{"compound": "Mn1 Si2 Ti1(100) surface", "space_group": "Pmn2₁", "system": "thickness t = 3.8 Å", "method": "PET-OMat-S (machine-learned potential)", "surface energy γ [J/m2]": 1.70}
{"compound": "Nb3CN2", "space_group": "Immm", "system": "(010) surface, 6.6 Å film", "method": "GGA-PBE", "surface energy γ [J/m2]": 1.39}
{"compound": "RbSrCO3F", "space_group": "P-6m2", "system": "(11-20) surface, 10.5 Å film", "method": "r²SCAN+D3(BJ)", "surface energy γ [J/m2]": 0.60}
{"compound": "zincblende gallium(III) antimonide(110) surface", "space_group": "F4̄3m", "system": "thickness t = 8.8 Å", "method": "GGA-PBE", "surface energy γ [J/m2]": 0.44}